{"formula": "layered hexagonal (held flat) ZnO with Sn on 4.17% of the cation sites and compensating vacancies on 4.17% of the cation sites", "case": "stress-free, one quasi-random Zn44Sn2O48 cell", "xc": "DFT-LDA", "remark": "not checked against measurements", "unit-cell dimension a [Å]": 3.378, "lattice constant c [Å]": 4.448}
{"formula": "bare MgO(100)", "case": "Hf atom (in a molecule with no bond to the surface; bonded to 3 N and 5 C) of intact adsorbed HfCp(NMe2)3, coverage 0.71 per nm²", "xc": "r2SCAN ΔSCF on r2SCAN+rVV10 geometries", "remark": "its lab check passed, but had no case like this; its calibration, in a metal, may not carry over; less sure for a transition metal in a compound", "binding energy Eb of the hafnium 4f7/2 level with respect to the vacuum level of the surface without adsorbates (calibrated to one measured line) [eV]": 20.88}
{"formula": "product complex of the gas-phase abstraction Cu(P(CH3)3)(acac) + O → Cu(P(CH2)(CH3)2)(acac) + OH", "case": "triplet; acac: acetylacetonate", "xc": "PW6B95-D3(BJ)//ωB97X-D3(BJ)", "remark": "not checked against measurements", "enthalpy relative to the separated reactants at 298 K [kJ/mol]": -200.1}
{"formula": "SiI3CH2CHCH2* → CH2CHCH2* + SiI3* on the Ni/Si-terminated NiSi(010) surface (b < a < c)", "xc": "rev-vdW-DF2", "remark": "not checked against measurements; an adsorbate has partly split", "ΔEr (each adsorbed species calculated separately) [eV]": -0.94}
{"formula": "HZO", "sg": "Pc", "case": "defect pair of Y incorporated on the Zr sublattice and N incorporated on the O sublattice, polar orthorhombic phase, Hf and Zr in alternate (001) planes, charge +3, spin 1/2, on the O site with 1 Hf and 2 Zr at a mean 2.11 Å, about C1 symmetry, nucleus: O with 1 N at 1.35 Å, 1 Zr at 2.24 Å, 1 Hf at 2.30 Å and 1 Y at 2.45 Å, 1.35 Å from the atom with the most spin", "xc": "HSE06 hybrid DFT", "integrated p spin density inside the atomic PAW sphere [electrons]": 0.097}
{"formula": "hexagonal AlCTa2", "sg": "P63/mmc", "case": "F(i) migration, slowest direction, parallel to [001]", "xc": "r2SCAN + harmonic transition-state theory", "remark": "not checked against measurements; one saddle of the network is mostly a move of host atoms, with an assumed prefactor", "log10 of the diffusion coefficient in m²/s at 100 °C": -115.9, "log10 of the diffusion coefficient in m²/s at 400 °C": -66.8, "log10 of the diffusion coefficient in m²/s at 800 °C": -44.1, "diffusion Ea (local Arrhenius slope, 400 °C) [eV]": 8.16, "common logarithm of the diffusion frequency factor D₀ in m²/s at 400 °C": -5.8}
{"formula": "V_O with NH added near the interface of m-HfO2(001) on a-SiO2", "case": "0.7 Å from interface 1, on the monoclinic HfO2 side", "xc": "HISS", "remark": "one site in one model; a metastable level in HSE06; the same calculation in HSE06 missed its lab check", "CTL (+2/+1) relative to the m-HfO2 VBM [eV]": 2.70, "CTL (+1/0) relative to the m-HfO2 VBM [eV]": 2.73, "CTL (0/-1) relative to the m-HfO2 VBM [eV]": 5.84}
{"formula": "F replacing N in a stack of amorphous HfO2 and amorphous SiO2 between TiN(001) electrodes, O excess 1.7 nm⁻²", "case": "in the electrode's outer plane at interface 1 (with the amorphous HfO2), at a site bonded to 5 Ti, 8.6×10¹³ per cm²", "xc": "r2SCAN meta-GGA", "remark": "one site in one model", "distance from the F atom to its nearest bonded neighbour, Ti [Å]": 2.240, "charge state of the F atom by Bader charge partitioning [e]": -0.86}
{"formula": "α-molybdenum trioxide", "sg": "Pnma", "case": "B incorporated on the Mo sublattice, atoms exchanged with reservoirs of the pure elements", "xc": "HSE06 hybrid DFT", "remark": "a hybrid suits this metal reservoir poorly; not checked against measurements", "defect formation energy E^f for a mid-gap Fermi level [eV]": 3.24, "ground-state defect charge for EF − EV = Eg/2 [e]": 1, "formation energy at the VBM for charge state +2 [eV]": 0.87, "formation energy at the VBM for charge state +1 [eV]": 1.48, "formation energy at the VBM for charge state 0 [eV]": 3.76, "formation energy at the VBM for charge state -1 [eV]": 6.54}
{"formula": "thermal ALD of Ru on Ru(10-15) from Ru(chd)(CO)3, then O3, then H2", "case": "doses: 10 Pa for 2 s then 100 Pa for 10 s then 100 Pa for 10 s, with 5 s purges, chd: 1,3-cyclohexadiene", "xc": "a mean-field microkinetic model on optB88-vdW//rev-vdW-DF2 (worse than guessing on published processes)", "remark": "this model missed its lab check; every site acts as a step edge in the model; the precursor already loosens a ligand as it lands; the model has no sink for the precursor's carbon, so any that stays limits growth; no sign that the precursor is stable; saturation is unsure, as dense layers rebuild the surface; the window has gaps", "upper temperature limit of the ALD window (scanned from 50 to 400 °C) [°C]": 175}
{"formula": "adsorbate-free TiN(100)", "case": "reaction MgCp2 → Mg(C5H5)* + C5H5* (dissociative adsorption), lateral cell area of 1.16 nm²", "xc": "r2SCAN+rVV10", "remark": "not checked against measurements; a structure isn't fully relaxed", "reaction energy from separated reactants to product [eV]": -0.93}
{"formula": "the aqueous cleavage of the Si-O bond of Si(OH)2F-OSiH3 (a cluster model of SiO2) by HF", "case": "2 further explicit waters, etchant at 1 mol/L, associative path", "xc": "ωB97M-V/SMD//B3LYP-D4", "remark": "this method missed its lab check", "Gibbs free energy change from the separated reactants to the product complex at 25 °C [kJ/mol]": 13.1}
{"formula": "amorphous In-Ga-Zn oxide (In:Ga:Zn = 2:1:2)", "case": "Zn atom (bonded to 3 O; to 4 O without the defect; 1.73 Å from the defect) at an O vacancy with one H 3.5 Å away (charge -1; as H on metal; the missing O was bonded to 2 In and 1 Zn; the metals nearest to the vacant site are In at 1.6 Å, Zn at 1.7 Å, Zn at 1.8 Å, In at 3.6 Å and Zn at 4.0 Å)", "xc": "r2SCAN meta-GGA", "remark": "such values missed their lab check; a learned potential made the glass; metals trap two of the electrons, and in HSE06 such forms are almost never as stable as charge +1", "nuclear quadrupole coupling constant C_Q of ⁶⁷Zn [MHz]": -19.7, "asymmetry parameter η of the electric field gradient tensor": 0.64}
{"formula": "InP", "sg": "F-43m", "case": "ordered alloy with Ge on 1 of 8 In sites, neutral In7GeP8 cell of symmetry F-43m, in tension along [111], other stresses relaxed", "xc": "r2SCAN meta-GGA", "true tensile stress σ at ε = 15% [GPa]": 11.1, "true tensile stress σ at ε = 17.5% [GPa]": 11.6, "true tensile stress σ at ε = 20% [GPa]": 11.3}
{"formula": "Ni-doped Al Σ5 (310)[001] symmetric tilt grain boundary (fcc)", "case": "A = 1.01 nm² per solute", "xc": "r2SCAN meta-GGA", "remark": "not checked against measurements; may depend on the cell's size", "free-surface segregation energy, ΔE_seg^FS, relative to substitutional solute in bulk Al, with the solute where cleavage leaves it (negative = segregation favored) [eV]": -0.12}
{"formula": "A-lanthanum oxide", "case": "defect pair of a H interstitial defect and Sr incorporated on the La sublattice, C1-symmetric defect with net charge 0", "xc": "PBEsol at r2SCAN's lattice", "H–O bond length at the defect [Å]": 0.993, "d(H···O) from the defect H to the closest acceptor it faces [Å]": 1.961}
{"formula": "clean anatase TiO2(101)", "case": "C atom (bonded to 3 H and C; one of 3 alike) of intact adsorbed AlEt3, adsorbate coverage of 0.86 per nm²", "xc": "r2SCAN on r2SCAN+rVV10 geometries", "remark": "at best metastable, as a reacted form is lower", "Q_Bader of C (ground state) [e]": -0.01, "Bader charge of C with the core hole (hole charge included) [e]": -1.07, "Bader electrons gained by the adsorbate upon core-hole creation (overestimates the charge transfer)": 0.11, "CLS_max − CLS_min for C 1s over like atoms (initial state) [eV]": 0.09}
{"formula": "rutile tin dioxide", "sg": "P42/mnm", "case": "Sc incorporated on the Sn sublattice, N↑ − N↓ equivalent to 1 μB at q = 0 and 0 μB at q = -1", "xc": "DD-r2SCAN", "transition level ε(0/-1) measured from the VBM [eV]": 1.24, "transition level ε(0/-1) measured down from the CBM [eV]": 2.75}
{"formula": "hydroxylated wurtzite ZnO(0001), with 5.6 bridging OH per nm²", "case": "reaction O-InMe(dmp)* + H2O → O-In(OH)(dmp)* + CH4 (co-reactant's ligand exchange; following O-H* + InMe2(dmp) → O-InMe(dmp)* + CH4; the grafted In is bonded to one O and one OH of the surface; dmp = 3-dimethylaminopropyl), 1.08 nm² cell", "xc": "transition-state theory on rev-vdW-DF2//r2SCAN+rVV10", "remark": "r2SCAN+rVV10 missed its lab check on barriers; a higher saddle may lie on the way; other bonds change too; the polar slab has an unscreened field; the reference surface relaxed to a lower form", "lg(k/s⁻¹), adsorbed state → TS, at 400 °C": 3.6}
{"formula": "reaction Al(C2H5)(Cp)* → Al(C2H5)* + (Cp)* on Al/Ir-terminated IrAl(110)", "xc": "harmonic transition-state theory on r2SCAN+rVV10//rev-vdW-DF2", "remark": "the same calculation in rev-vdW-DF2 missed its lab check on barriers; an adsorbate's ring lies on the surface, and has nearly left its metal; the barrier may be too low, as DFT didn't follow the whole path", "log10 of the forward rate constant in s⁻¹ at 200 °C": -1.5, "log10 of the forward rate constant in s⁻¹ at 300 °C": 1.1, "log10 of the forward rate constant in s⁻¹ at 400 °C": 3.0}
{"formula": "wurtzite CdS (P6₃mc) in which I replaces 6.25% of the S atoms, a dopant density of 1.2×10²¹ cm⁻³", "case": "ordered doping with neutral centers, lattice parameters constrained to undoped r2SCAN+rVV10 values, excluding spin-orbit coupling", "xc": "HSE06 on r2SCAN geometries", "remark": "this method missed its lab check", "Burstein–Moss shift of the undoped host at the same electron concentration in the rigid-band approximation [eV]": 1.634, "m*_opt (undoped host, rigid bands, same electron concentration) [mₑ]": 0.481, "unscreened plasma energy of the undoped host in the rigid-band approximation at the same electron concentration [eV]": 1.89}
{"formula": "amorphous gallium-zinc oxide (1:1 Ga:Zn)", "case": "Ga atom (bonded to 4 O at 1.80 to 1.88 Å), quenched, defect-free, sample ID 4", "xc": "r2SCAN with semicore states", "remark": "such values missed their lab check; a learned potential made the glass; the sign means little, as η is near 1", "⁷¹Ga C_Q [MHz]": 10.7}
{"formula": "gaseous BH2(NEtMe)", "case": "name: (ethylmethylamino)borane", "xc": "binary-encounter-Bethe (BEB) theory on Hartree-Fock orbitals with an ωB97M-V threshold", "remark": "this method missed its lab check", "peak total electron-impact ionisation cross-section [Å²]": 12.5}
{"formula": "amorphous indium-gallium oxide (2:1 In:Ga)", "case": "O atom (bonded to 3 In and 1 Ga at 2.00 to 2.17 Å), quenched, defect-free, sample ID 5", "xc": "LAK on r2SCAN geometries", "remark": "such values missed their lab check; a learned potential made the glass; the sign means little, as η is near 1", "¹⁷O quadrupolar coupling constant C_Q [MHz]": 2.09}
{"formula": "Al substituting for Mo at the coincidence interface of tetragonal MoSi2(110) with β-Si3N4(0001)", "case": "one solute atom per 0.53 nm², matched at 3:1 surface cells, rotated by 29.9°, Si3N4 strained by 3.1% and 2.8%", "xc": "DFT (PBEsol)", "remark": "not checked against measurements; an idealized interface, with no sites tried inside the Si3N4", "energy of the solute at its most stable segregation site minus that on a substitutional site in bulk MoSi2 [eV]": -2.89}
{"formula": "ZnO (P63mc) with Ti on 1.39% of the Zn sites (5.9×10²⁰ cm⁻³)", "case": "periodic array of neutral dopants, at the undoped r2SCAN lattice, no spin-orbit coupling", "xc": "r2SCAN meta-GGA", "remark": "not checked against measurements", "valence-band shift ΔEv relative to the undoped crystal, aligned at the host cores [eV]": -0.012, "fraction of spectral weight preserved at the valence band edge [%]": 92, "percentage contribution of titanium to the valence band maximum (VBM) [%]": 0.1, "EC(doped) − EC(undoped) with the host cores aligned [eV]": -0.021, "spectral weight retained by the conduction band edge [%]": 99, "projection of the CBM state onto Ti [%]": 0.4}
{"formula": "amorphous Ga-Zn oxide (Ga:Zn = 1:2)", "case": "O atom (bonded to 2 Ga and 1 Zn; 3.74 Å from the defect) at an O vacancy with one H 2.4 Å away (charge -1; as H on metal; the missing O was bonded to 1 Ga and 3 Zn; the metals nearest to the vacant site are Zn at 1.6 Å, Ga at 1.8 Å, Zn at 2.0 Å, Zn at 2.5 Å and Zn at 3.5 Å)", "xc": "LAK on r2SCAN geometries", "remark": "such values missed their lab check; a learned potential made the glass; metals trap two of the electrons, and in HSE06 such forms are almost never as stable as charge +1", "¹⁷O quadrupolar coupling constant C_Q [MHz]": 4.75}
{"formula": "SiO2(101) (α-cristobalite, OSiMe3: 2.4 nm⁻², OH: 2.4 nm⁻²)", "case": "C atom (in a molecule with no bond to the surface; bonded to 2 H, N and C; one of 8 alike) of intact adsorbed Hf(NEt2)4, adsorbate coverage of 0.61 per nm²", "xc": "r2SCAN ΔSCF on r2SCAN+rVV10 geometries", "remark": "its lab check passed, but had no case like this; one of several forms of this termination", "binding energy Eb of the carbon 1s level with respect to the vacuum level of the surface without adsorbates (calibrated to one measured line) [eV]": 290.00}
{"formula": "α-alumina", "case": "defect pair of Ga incorporated on the Al sublattice and Cl incorporated on the O sublattice, charge +2, spin 1/2, about C1 symmetry, nucleus: Cl with 3 Al at 2.14 to 2.27 Å and 1 Ga at 2.33 Å, part of the defect, 2.76 Å from the atom with the most spin", "xc": "DD-PBE0 on HSE06 geometries", "remark": "the isotropic part lacks core polarization", "Fermi contact term for ³⁵Cl [MHz]": -0.21, "b(³⁵Cl) (with A∥ = a + 2b) [MHz]": 1.71}
{"formula": "gold adatom on rhodium (110)", "xc": "DFT (PBEsol)", "closest Rh separation at the diffusion saddle point (lowest-barrier hop) [Å]": 2.56, "transition-state height above the clean surface's topmost atom, for the lowest-barrier hop [Å]": 1.64, "atoms-in-molecules (AIM) charge at the saddle point of the minimum-barrier hop [e]": -0.21, "magnitude of the adatom's Hirshfeld spin moment at the transition state of the lowest-barrier hop [μ_B]": 0.00}
{"formula": "MoC", "sg": "P-6m2", "case": "dissolved Ti, rich limits set by the pure elements or spontaneous vacancies, ignoring other compounds", "xc": "r2SCAN meta-GGA", "remark": "not checked against measurements", "Q_int (equilibrium, Mo-rich, from the most stable site) [eV]": 9.33, "Q_int (equilibrium, C-rich, from the most stable site) [eV]": 9.75}
{"formula": "amorphous indium-zinc oxide (5:1 In:Zn)", "case": "O atom (bonded to 4 In; 3.72 Å from the defect) at an O vacancy holding one H (charge +1; as H on metal; the missing O was bonded to 3 In and 1 Zn; nearest metals In at 2.1 Å, In at 2.2 Å, In at 2.6 Å, Zn at 3.3 Å and In at 3.4 Å)", "xc": "r2SCAN meta-GGA", "remark": "not checked against measurements; a learned potential made the glass; without the cell's charged background, about 0.2 eV higher per unit of positive charge; with the core hole its sign may differ", "ΔEB(O 1s, initial state) with respect to the pristine-film O average [eV]": 0.06, "initial-state O 1s core-level shift (CLS) from the same atom's binding energy in the pristine structure [eV]": 0.09}